Calculated properties

MgCu$_2$TiTe$_4$ (space group I$\bar{4}$, tetragonal)
functional: MACE-MPA-0 (machine-learned potential)
shear modulus (Hill average): 10.50 GPa
Young's modulus (Hill average): 29.12 GPa
elastic constant C11: 53.28 GPa
elastic constant C12: 37.10 GPa
elastic constant C13: 38.04 GPa
elastic constant C33: 51.33 GPa

CaFe$_5$ (space group P6/mmm, hexagonal)
functional: PET-OMat-S (machine-learned potential)
shear modulus (Hill average): 53.63 GPa
Young's modulus (Hill average): 132.5 GPa
elastic constant C11: 136.4 GPa
elastic constant C12: 31.96 GPa
elastic constant C13: 62.50 GPa
elastic constant C33: 187.1 GPa